(001) C54 TiSi2 surface, 6.4-Å-thick slab
functional: GGA-PBEsol
DOS near EF (about ±0.2 eV): 0.922 states/eV per atom

C1 Ta1 W1 in P3m1
functional: GGA-PBE
DOS near EF (about ±0.2 eV): 0.326 states/eV per atom
mean Fermi velocity ⟨vF⟩: 6.738 10⁵ m/s

(100) D022 TaAl3 surface, 3.8-Å-thick slab
functional: RPBE
remark: doubtful
DOS near EF (about ±0.2 eV): 0.981 states/eV per atom

(001) Co2 Cu3 surface in Immm, 18.9-Å-thick slab
functional: DFT-LDA
DOS near EF (about ±0.2 eV): 0.930 states/eV per atom
near-EF spin polarization: -63.27 %
maximum site-projected spin moment: 1.691 μB

As2 Be1 Ge1 in R3m
functional: GGA-PBEsol
DOS near EF (about ±0.2 eV): 0.049 states/eV per atom

(010) Ge2 Mg1 Sc1 surface in Amm2, 8.1-Å-thick slab
functional: WC
DOS near EF (about ±0.2 eV): 0.564 states/eV per atom

TaC in F-43m, (110) surface, 8.5 Å film
functional: r²SCAN+SOC
DOS near EF (about ±0.2 eV): 0.249 states/eV per atom

HfWCo in Fmmm, (110) surface, 8.5 Å film
functional: BLYP
DOS near EF (about ±0.2 eV): 1.036 states/eV per atom

(110) Al3 Co1 Ni2 surface in P4/mmm, 6.0-Å-thick slab
functional: GGA-PBEsol
DOS near EF (about ±0.2 eV): 0.628 states/eV per atom

(100) Ge2 Hf3 surface in P4/mbm, 10.7-Å-thick slab
functional: MS2
DOS near EF (about ±0.2 eV): 0.822 states/eV per atom

1T-TiSe2, freestanding sheet, 2-layer-thick film
functional: PBE+D3(BJ)
DOS near EF (about ±0.2 eV): 0.284 states/eV per atom

PbGeCSi in R3m, (11-20) surface, 5.7 Å film
functional: GGA-PBE
DOS near EF (about ±0.2 eV): 0.546 states/eV per atom